Task: estimate the EAM (force field) result for NiPtFe$_2$ in Pmmm, no. 47.
Answer: shear modulus (Hill average) 42.64 GPa and Young's modulus (Hill average) 117.9 GPa